We ran r2SCAN on monoclinic Sr2MoO5 (C2) (remark: doubtful) and found that its direction-averaged hole mass m_h (harmonic mean) is 3.124 m_e.
We ran HSE06+D3(BJ) on trigonal InBi4Se7 (P-3m1) (remark: doubtful: the average over energy may be far from the value at the Fermi level itself, and can even change the other way) and found that its D(E) averaged from about 0.4 eV below to about 0.4 eV above E_F is 0.233 states/eV per atom.